First-principles data

A slab model of the (001) surface of Sb1 Y2 (about 8 Å thick, with Sc for the outermost Y) was studied in LDA+U, where its work function φ equals 3.37 eV.
A slab model of the (001) surface of Al2 Co1 Y1 (about 14 Å thick, with Ge for the outermost Al) was studied in HISS, where its work function φ equals 4.35 eV.
Within DFT (PBEsol), a slab model of the (110) surface of Bi1 Ga1 Ge2 (about 8 Å thick, with Sn for the outermost Bi) is found to have a work function φ of 4.35 eV.
Within DFT (PBEsol), the (110) AuCd-type MoPt surface (4.6 Å film) is found to have a work function φ of 4.89 eV.